formula & system & theory & remark & result \\
\hline
gaseous MoBr2(CO)2 & name: dibromodicarbonylmolybdenum & G0W0@ωB97X-D3(BJ)//ωB97X-D3(BJ) & not checked against measurements & E$_B$ of occupied level 7 (numbered from the HOMO, degenerate levels grouped) 11.7 eV; E$_B$ of occupied level 8 (numbered from the HOMO, degenerate levels grouped) 11.9 eV; E$_B$ of occupied level 9 (numbered from the HOMO, degenerate levels grouped) 12.3 eV; E$_B$ of occupied level 10 (numbered from the HOMO, degenerate levels grouped) 12.6 eV; E$_B$ of occupied level 11 (numbered from the HOMO, degenerate levels grouped) 12.8 eV; E$_B$ of occupied level 12 (numbered from the HOMO, degenerate levels grouped) 15.8 eV \\
gaseous 1-C4H8 & name: 1-butene & G0W0@ωB97X-D3(BJ)//ωB97X-D3(BJ) & - & E$_B$ of occupied level 7 (numbered from the HOMO, degenerate levels grouped) 15.7 eV; E$_B$ of occupied level 8 (numbered from the HOMO, degenerate levels grouped) 16.4 eV; E$_B$ of occupied level 9 (numbered from the HOMO, degenerate levels grouped) 18.3 eV \\
gaseous ScCp2(SiH3) & name: bis(cyclopentadienyl)(silyl)scandium & G0W0@ωB97X-D3(BJ)//ωB97X-D3(BJ) & not checked against measurements & E$_B$ of occupied level 7 (numbered from the HOMO, degenerate levels grouped) 13.0 eV; E$_B$ of occupied level 8 (numbered from the HOMO, degenerate levels grouped) 13.4 eV; E$_B$ of occupied level 9 (numbered from the HOMO, degenerate levels grouped) 13.8 eV; E$_B$ of occupied level 10 (numbered from the HOMO, degenerate levels grouped) 14.0 eV; E$_B$ of occupied level 11 (numbered from the HOMO, degenerate levels grouped) 16.2 eV; E$_B$ of occupied level 12 (numbered from the HOMO, degenerate levels grouped) 17.7 eV \\
gaseous SiMe2Br2 & name: dibromodimethylsilane & G0W0@ωB97X-D3(BJ)//ωB97X-D3(BJ) & - & E$_B$ of occupied level 7 (numbered from the HOMO, degenerate levels grouped) 14.7 eV; E$_B$ of occupied level 8 (numbered from the HOMO, degenerate levels grouped) 15.2 eV; E$_B$ of occupied level 9 (numbered from the HOMO, degenerate levels grouped) 16.6 eV \\